First-principles data

compound, symmetry, case, method, remark, result
LaVO3, Pnma, "(100) surface, 5.5 Å film", EV93, not the ground state, N(E) within ~0.2 eV of E_F 0.342 states/eV per atom; spin polarization P close to the Fermi level 99.81 %; largest on-site spin moment 1.730 μB
tetragonal InPt₆W, "P4/mmm, #123", "Ga substituting for In (Ga_In), substituted fraction x = 1/4", r2SCAN+SOC, doubtful: it includes the strain energy of another functional's geometry, substitution energy 0.08 eV
monoclinic AsSb₂Se₂, "C2/m, #12", "freestanding sheet, layer count 1", HSE12s+SOC, -, ionization energy 4.57 eV
PdAuAgIn, I-4m2, -, GGA-PBEsol, -, bulk modulus B_0 142 GPa
monoclinic GeO₄Zr, "C2/c, #15", "Ru substituting for Zr (Ru_Zr), substituted fraction x = 1/4", DD-RSH-CAM, -, calculated highest occupied to lowest unoccupied eigenvalue gap 3.683 eV; net μ_spin per cell 2 μB; largest on-site spin moment 1.790 μB
monoclinic Nb₂S₄Se₂W, "Cm, #8", -, rVV10, -, calculated E_g 0.00 eV
tetragonal AgAuHf, "P4/mmm, #123", "(110) face, slab thickness = 9.9 Å", HSE, -, E_vac − E_F 4.52 eV
As₂Te₃, -, "neutral As monovacancy (V_As) in a sheet, 35-atom supercell, As-rich conditions", rMS-RPBEl, doubtful: it includes the strain energy of another functional's geometry, defect formation energy 1.55 eV
P₃Tc₂, -, "(100) slab, around 10 angstroms thick, outermost phosphorus swapped out for antimony", HSE12, -, calculated E_g 0.00 eV
Nb4Mn3Fe, Pmmm, -, GGA-PBEsol, -, N(E) within ~0.4 eV of E_F 0.718 states/eV per atom; spin polarization P close to the Fermi level 22.56 %; largest on-site spin moment 0.845 μB
CuFeCoSnGe, Pmma, -, GGA-PBEsol, -, E_f -0.11 eV/atom
monoclinic MgPb₃S₃Se, "Cm, #8", -, HSE, -, E_f -0.78 eV/atom